Calculated properties

wurtzite GaN [P6_3mc], Pt_Ga, charge 0, spin 3/2, about C3v symmetry, nucleus: Ga with 4 N at 1.94 to 1.96 Å, 5.21 Å from the atom with the most spin by PBEsol on HSE06 geometries -> ⁶⁹Ga nuclear quadrupole coupling eQV_zz/h 2.96 MHz, Voronoi spin population of the atom 0.002 electrons
InGaZnO4 [P2/m], v_Zn-Al_Zn pair, Ga and Zn ordered in rows, charge 0, spin 1/2, about C1 symmetry, nucleus: Ga with 4 O at 1.87 to 1.88 Å, 2.36 Å from the atom with the most spin by DD-PBE0 on HSE06 geometries (remark: this charge is never the stable one) -> ⁶⁹Ga nuclear quadrupole coupling eQV_zz/h -10.9 MHz, Voronoi spin population of the atom -0.006 electrons
monoclinic Ga2O3, N_O, charge +2, spin 1/2, on the O site with 3 Ga at a mean 1.91 Å, about C1 symmetry, nucleus: Ga with 4 O at 1.79 to 1.96 Å, 2.8 Å from the atom with the most spin by r2SCAN on HSE06 geometries -> ⁶⁹Ga nuclear quadrupole coupling eQV_zz/h 44.0 MHz, Voronoi spin population of the atom 0.000 electrons